Simulation summary

* Rh2In5 (No. 12): r2SCAN, for the best-conducting or the mean polarisation lowest plasmon excitation energy (polarization-averaged or polarized along the best-conducting direction) 12.54 eV
* Sm2MgGe2 (No. 127): r2SCAN, for the best-conducting or the mean polarisation (remark: above a zero of ε1 at 0.66 eV that is too damped to count) lowest plasmon excitation energy (polarization-averaged or polarized along the best-conducting direction) 14.35 eV
* La3Nb2N6 (No. 139): r2SCAN, for the best-conducting or the mean polarisation (remark: above a zero of ε1 at 1.12 eV that is too damped to count) lowest plasmon excitation energy (polarization-averaged or polarized along the best-conducting direction) 12.98 eV
* Zr4Pd2N (No. 227), wavelength: 633, thickness: 10: r2SCAN, for the best-conducting or the mean polarisation (remark: above a zero of ε1 at 0.37 eV that is too damped to count) lowest plasmon excitation energy (polarization-averaged or polarized along the best-conducting direction) 12.91 eV
* Al11Se16 (No. 115): r2SCAN, for the best-conducting or the mean polarisation lowest plasmon excitation energy (polarization-averaged or polarized along the best-conducting direction) 0.94 eV
* HfZrTi2Sb2 (No. 107): r2SCAN, for the best-conducting or the mean polarisation (remark: above a zero of ε1 at 0.58 eV that is too damped to count) lowest plasmon excitation energy (polarization-averaged or polarized along the best-conducting direction) 17.52 eV
* Zr6FeTe2 (No. 189): r2SCAN, for the best-conducting or the mean polarisation (remark: above a zero of ε1 at 0.90 eV that is too damped to count) lowest plasmon excitation energy (polarization-averaged or polarized along the best-conducting direction) 17.77 eV
* LaReN3 (No. 167): r2SCAN, for the best-conducting or the mean polarisation lowest plasmon excitation energy (polarization-averaged or polarized along the best-conducting direction) 1.34 eV